Calculated properties

Task: estimate the SevenNet-0 (machine-learned potential) result for SnNiAg2 [Pm].
Answer: lowest optical phonon at the zone centre (negative if imaginary) 42.35 cm⁻¹

Q: What does PBEsol give for VSi2C3 [P3m1] (at the lattice parameters of MoSi2C3) (remark: doubtful: the average over energy may be far from the value at the Fermi level itself, and can even change the other way)?
A: The density of states within about 0.4 eV of the Fermi level is 0.295 states/eV per atom.